Computed values

Compound & Space group & Case & Theory & Average strain perpendicular to the loading direction [%] \\
\hline
InGa3TeSe3 & P3m1 & +3% uniaxial strain along [11-20] & PBE+D3(BJ) & -0.735 \\
Zr2SeTe3 & P3m1 & +1.2% uniaxial strain parallel to [1-100] & rVV10 & -0.338 \\
Ga7P3Sb4 & R3m & +1% uniaxial strain parallel to [0001] & GGA-PBEsol & -0.198 \\
8H-ZnS & P63mc & +0.75% uniaxial strain along [0001] & GGA-PBE & -0.172 \\
Zn2SSe & P3m1 & +0.5% uniaxial strain along [0001] & GGA-PBEsol & -0.126 \\
KSnS2 & R-3m & +1% uniaxial strain along [0001] & GGA-PBEsol & -0.338 \\
AuCuSn2 & P-3m1 & -1.5% uniaxial strain along [1-100] & GGA-PBE & 0.635 \\
Al2CS & R3m & -0.5% uniaxial strain parallel to [1-100] & GGA-PBE & 0.113 \\